crystal; space group; case; functional; volume [Å³/atom]
TiPd5Si4; P4/mmm; -; r2SCAN+D3(BJ)-ATM; 14.2
trigonal Pd2AuIn2; P3m1; -; PET-OMat-S (machine-learned potential); 20.0
monoclinic ScCuSe2; C2/m; -; LDA; 19.2
tetragonal Li3Zn; P4/mmm; -; PBEsol; 16.8
orthorhombic W2Mo4RuCu; Pmmm; -; PET-OMAD-S (machine-learned potential); 14.8
tetragonal CoPtSi4; P4/mmm; -; PBEsol; 14.1
rhombohedral Zr3N2; R-3m; pressure: 4.5 GPa; PBEsol; 13.9
trigonal Cd4HgZnS6; P3m1; -; MACE-MPA-0 (machine-learned potential); 25.4